compound  symmetry  case  functional  remark  result
InGaZnO<sub>4</sub> (amorphous, low density, 5.53 g/cm³)  -  In atom (bonded to 6 O at 2.08 to 2.49 Å), defect-free quenched configuration #1  DFT (r2SCAN)  such values missed their lab check, which had only other elements; a learned potential made the glass; the sign means little, as η is near 1  ¹¹⁵In nuclear quadrupole coupling constant (C_Q) -139 MHz; EFG asymmetry parameter η 1
Ba-doped Pbcn HfO<sub>2</sub> (3.12 cat.% Ba) with compensating O vacancies on 1.56% of O sites  -  +3% biaxial strain relative to the polar phase's (111) plane, lowest-energy orientation for this phase, one Hf<sub>31</sub>BaO<sub>63</sub> SQS cell  DFT (r2SCAN)  not checked against measurements  pseudocubic short-axis length 5.044 angstrom; b<sub>pc</sub> (a<sub>pc</sub> ≤ b<sub>pc</sub> ≤ c<sub>pc</sub>) 5.217 angstrom; long-axis lattice parameter of the pseudocubic cell 5.582 angstrom
reaction 3 AlH(CH3)2(g) + CoCl2(g) → CoAl(s) + 2 AlH(CH3)Cl(g) + 1/2 H2(g) + 4 CH3(g)  -  -  ωB97M(2) with measured sublimation enthalpies and rev-vdW-DF2's formation energy of the solid  the same calculation in ωB97M-V missed its lab check  enthalpy of reaction at 298 K 2.23 eV
freestanding (112)-oriented tetragonal ZrO<sub>2</sub> (P42/nmc) thin film with a thickness of 8 cation layers  -  orientation given for a 3.6 × 3.6 × 5.2 Å bulk cell, excess oxygen bound as peroxide, 1 O per 37 Å² cell on each surface  r²SCAN on r²SCAN+rVV10 geometries  not checked against measurements  E<sub>surf</sub> (mean of both faces, relative to the crystal and free O2 at 0 K) 1.50 J m-2; relative energy (references: bulk monoclinic P21/c and free O<sub>2</sub>, 0 K) 511.3 meV per cation; parent-crystal ΔE vs. bulk monoclinic (P21/c) 79.8 meV per cation; peroxide formation energy per added O, referenced to the clean slab and O<sub>2</sub> (negative = exothermic) -0.499 eV; absolute vacuum-level difference between the two surfaces 0.00 eV
Rh  Fm-3m  point defect Cl<sub>i</sub>, lowest-energy site, Cl coordinated by 6 Rh, relative to gas-phase Cl<sub>2</sub>  RPBE on rescaled r²SCAN geometries  not checked against measurements; the small cell strains the interstitial, raising its energy  E<sub>sol</sub> (no ZPE) 5.30 eV; energy of dissolution (r2SCAN ZPVE included) 5.36 eV
fragmentation of gaseous ScCl<sub>2</sub>(NCO) into ScCl<sub>2</sub> and NCO⁻ upon electron capture  -  -  ωB97M-V//ωB97X-D3(BJ)  not checked against measurements; unsure, as CCSD(T) disagrees  thermochemical onset at 0 K 1.65 eV
the reaction SiH* → H* + Si* on Mo(110) precovered with 10.7 O per nm²  -  1.12 nm² cell  harmonic transition-state theory on r²SCAN+rVV10//rev-vdW-DF2  the same calculation in rev-vdW-DF2 missed its lab check on clean surfaces' barriers; the layer has a lower arrangement that the search missed; the barrier may be far too high, as the path may not begin at the reactant's lowest pose; the layer rearranges into a higher form than its reference, and a lower one may exist; the saddle is mainly another motion than the bond's breaking  log₁₀ of the forward rate constant k<sub>f</sub> (s⁻¹) at 200 °C 7.1; log₁₀ of the forward rate constant k<sub>f</sub> (s⁻¹) at 300 °C 8.2; log₁₀ of the forward rate constant k<sub>f</sub> (s⁻¹) at 400 °C 8.9
elementary step *PF → *F + *P on the Al-terminated (100) surface of RuAl  -  -  optB88-vdW//rev-vdW-DF2  not checked against measurements  surface reaction energy ΔE, each adsorbate in its own cell -2.29 eV
reaction Ru(Me-amd)2(CO)2(g) → Ru(s) + 2 C2H4(g) + 4 HCN(g) + 2 CO(g) + 3 H2(g)  -  Me-amd: N,N'-dimethylacetamidinate  optB88-vdW//rev-vdW-DF2  this method missed its lab check, putting depositions too far uphill  electronic contribution to the reaction energy 9.60 eV; Δ<sub>r</sub>G at 200 °C, p<sub>i</sub> = 1 bar for every gas 1.50 eV; Δ<sub>r</sub>G at 300 °C, p<sub>i</sub> = 1 bar for every gas 0.08 eV; Δ<sub>r</sub>G at 400 °C, p<sub>i</sub> = 1 bar for every gas -1.35 eV
(101) surface of α-cristobalite SiO<sub>2</sub> with a single-silanol density of 4.9 nm⁻²  -  etch step (*O)Si(OH)3 + H3PO4(g) → *OH + Si(OH)3(OPO(OH)2)(g) (H3PO4 breaking the last Si-O back bond; once the site has reacted with 2 H2O), A<sub>cell</sub> = 1.63 nm²  HSE06-D3(BJ)//r²SCAN+rVV10  not checked against measurements  E<sub>ads</sub> of the reactant (negative if bound) -1.38 eV; ΔE (separated reactants → separated products) 0.59 eV; E(separated products) − E(separated reactants) at the best site found 0.43 eV
MgO  Fm-3m  recoiling O atom, bonded to 6 Mg, 184-atom cell at 0 K, kicked along [-0.73 -0.14 -1], 37° from pointing at a bonded neighbour, on a line that passes 0.6 Å from the O atom 2.9 Å ahead, one trajectory after a recoil of 27.1 eV  r²SCAN molecular dynamics  -  recoil atom displacement after 2.49 fs 0.45 angstrom; recoil atom displacement after 3.74 fs 0.66 angstrom; recoil atom displacement after 5.66 fs 0.97 angstrom; recoil atom displacement after 8.45 fs 1.36 angstrom; recoil atom displacement after 12.72 fs 1.82 angstrom; recoil atom displacement after 19.03 fs 2.38 angstrom
gaseous WOCl4(C2H4)  -  name: tetrachloro(ethylene)oxotungsten  ωB97M-V without VV10//ωB97X-D3(BJ)  not checked against measurements  electronic contribution to the mean static polarizability 19.3 Å3